Computed values

Formula  System  Theory  Remark  Result
α-alumina  fluorine–fluorine complex (F_O–F_O), -1 charge state, S = 1/2, symmetry close to C1  HSE06  this charge is never the stable one  total spin population on the Al atoms 0.66 electrons; total spin population on the F atoms 0.05 electrons; total spin population on the O atoms 0.29 electrons
single Mn adatom on 1.5% biaxially tensile-strained Rh(111)  -  transition-state theory on RPBE with PBEsol's prefactor  not checked against measurements  hopping rate per path in the easiest direction at 25 °C 2e+10 s⁻¹; hopping rate per path in the easiest direction at 100 °C 5.1e+10 s⁻¹
the reaction Ir(acac)3* + H* → Ir(acac)2* + Hacac* on Ir(211) precovered with 5.5 H per nm²  1.82 nm² cell, Hacac: acetylacetone (enol), acac: acetylacetonate  RPBE//rev-vdW-DF2  the barrier may be too high, as the path starts above the reactants' lowest state; the path may rise further; only an estimate, as no saddle converged  E_TS − E_IS, with the reactants adsorbed separately as the initial state 2.86 eV
α-cristobalite SiO2(101) with 4.9 single Si-OH groups per nm²  reaction O-SiHCl2* + O3 → O-SiCl2(OOOH)* (oxidant's insertion; following O-H* + SiHCl3 → O-SiHCl2* + HCl; the grafted Si is bonded to one O of the surface), surface cell area 1.63 nm²  transition-state theory on r²SCAN+rVV10  not checked against measurements; one determinant describes ozone poorly  common logarithm of the barrier-crossing frequency per free site, in s⁻¹, from the gas at 1 Torr and 100 °C 0.8; common logarithm of the barrier-crossing frequency per free site, in s⁻¹, from the gas at 1 Torr and 200 °C 1.1; common logarithm of the barrier-crossing frequency per free site, in s⁻¹, from the gas at 1 Torr and 300 °C 1.3; common logarithm of the barrier-crossing frequency per free site, in s⁻¹, from the gas at 1 Torr and 400 °C 1.5; log10 of the rate constant in s⁻¹ from the adsorbed state at 100 °C 7.4; log10 of the rate constant in s⁻¹ from the adsorbed state at 200 °C 8.3